Simulation summary

AM05 gives the (100) surface of YFeSi (P4/nmm) (12.0 Å film) a total magnetic moment per atom of 0.22 Bohr magnetons per atom.